Crystal	Space group	Case	Functional	Result
Ba2N2Br	C2/c	-0.8% uniaxial strain along [100]	N12	density of states within about 0.2 eV of the Fermi level 0.485 states/eV per atom
tetragonal Ag2CoAl3	No. 123	-	r2SCAN+SOC	density of states within about 0.2 eV of the Fermi level 0.196 states/eV per atom; largest spin moment on one atom 0.922 μB; largest orbital moment on one atom, in size 0.024 μB
orthorhombic TaWNb4	No. 65	-	r2SCAN	density of states within about 0.2 eV of the Fermi level 1.143 states/eV per atom; shear modulus (Hill average) 38.81 GPa; Young's modulus (Hill average) 109.3 GPa; Poisson's ratio (Hill average) 0.408; longitudinal speed of sound in a polycrystal 4.635 km/s; transverse speed of sound in a polycrystal 1.830 km/s
trigonal Mg3Ir2ZnSi2	No. 156	-	PBEsol	density of states within about 0.2 eV of the Fermi level 0.206 states/eV per atom; shear modulus (Hill average) 75.19 GPa; Young's modulus (Hill average) 188.2 GPa; elastic constant C11 281.3 GPa; elastic constant C12 133.6 GPa; elastic constant C13 49.06 GPa
ThCr2Si2-type LaNi2As2	-	-	LDA	density of states within about 0.2 eV of the Fermi level 0.415 states/eV per atom
orthorhombic ordered Hf0.5Ti0.5Nb3	No. 65	-	SOGGA	density of states within about 0.2 eV of the Fermi level 1.599 states/eV per atom
tetragonal Au2In2BiSb	No. 115	under biaxial strain of +3% in the (001) plane	r2SCAN	density of states within about 0.2 eV of the Fermi level 0.351 states/eV per atom; mean in-plane stress, positive in tension 2.719 GPa
rhombohedral Ge3C	No. 160	-	optB88-vdW	density of states within about 0.2 eV of the Fermi level 0.131 states/eV per atom
Mn4CP	I422	-	PBEsol	density of states within about 0.2 eV of the Fermi level 1.045 states/eV per atom; spin polarisation near the Fermi level 21.79 %; shear modulus (Hill average) 86.89 GPa; Young's modulus (Hill average) 237.6 GPa; elastic constant C11 406.9 GPa; elastic constant C12 264.3 GPa
tetragonal TaVSi2Sb2	No. 99	-	HSE06	density of states within about 0.2 eV of the Fermi level 0.155 states/eV per atom; shear modulus (Hill average) 119.8 GPa; Young's modulus (Hill average) 284.3 GPa; elastic constant C11 289.6 GPa; elastic constant C12 80.89 GPa; elastic constant C13 81.30 GPa
cubic CoN	No. 216	under 6 GPa	HSE06	density of states within about 0.2 eV of the Fermi level 0.578 states/eV per atom; mean Fermi velocity 5.971 10⁵ m/s
orthorhombic Sr2Au	No. 58	-	OFR2	density of states within about 0.2 eV of the Fermi level 0.617 states/eV per atom
CuAuIn4	P4/mmm	-	HSEsol+SOC	density of states within about 0.2 eV of the Fermi level 0.325 states/eV per atom
hexagonal CuInSn	No. 186	in the unit cell of AuInSn	mBEEF	density of states within about 0.2 eV of the Fermi level 0.462 states/eV per atom
tetragonal Ti2AlSi	No. 123	-	HSE06	density of states within about 0.2 eV of the Fermi level 0.441 states/eV per atom; mean Fermi velocity 6.018 10⁵ m/s; shear modulus (Hill average) 92.06 GPa; Young's modulus (Hill average) 226.5 GPa; elastic constant C11 215.6 GPa; elastic constant C12 120.1 GPa
hexagonal LuCuAl	No. 194	-	HISS+SOC	density of states within about 0.2 eV of the Fermi level 0.354 states/eV per atom